| compound | space group | theory | result |
|---|---|---|---|
| tetragonal Nb4Mn | I4/m, #87 | hybrid DFT (HSE06) | elastic tensor component C33 300.1 GPa; elastic tensor component C44 47.47 GPa; ν_VRH 0.402; polycrystalline P-wave velocity 5.373 km s⁻¹; polycrystalline transverse sound velocity 2.180 km s⁻¹; Debye temperature (elastic) 289.0 K |
| LuScTa2O8 | P2 | MACE-MPA-0 (machine-learned potential) | atomic volume 12.3 Å³/atom |